DFT results

HSE06 gives manganese incorporated on the hafnium sublattice in monoclinic HfO2 [P2_1/c, No. 14] (charge +1, spin 2, about C1 symmetry, nucleus: O with 3 Hf at 2.14 to 2.19 Å, 2.87 Å from the atom with the most spin) (remark: the ground state is unsure) an isotropic ¹⁷O hyperfine coupling a of -12.7 MHz, an axial ¹⁷O hyperfine coupling b (A∥ = a + 2b) of -29.7 MHz, a quadrupole coupling eQVzz/h of ¹⁷O of -12.4 MHz, a field-gradient asymmetry η of 0.07, a net spin on the atom (in its Voronoi cell) of 0.755 electrons and a net s spin on the atom (in its PAW sphere) of 0.012 electrons.